Computed values

Crystal & Theory & Remark & Log10 of the forward rate constant in s⁻¹ (200 °C) & Log10 of the forward rate constant in s⁻¹ (300 °C) & Log10 of the forward rate constant in s⁻¹ (400 °C) \\
\hline
surface reaction Al(CH3)2Cl2_ads → Al(CH3)Cl2_ads + CH3_ads at the Al/Ru-terminated (110) surface of RuAl & harmonic transition-state theory on r2SCAN+rVV10//rev-vdW-DF2 & the same calculation in rev-vdW-DF2 missed its lab check on barriers; a bond is so stretched that an adsorbate may be little more than its pieces; the slab's lower magnetic state isn't used; further bonds break past the saddle & 12.0 & 12.1 & 12.1 \\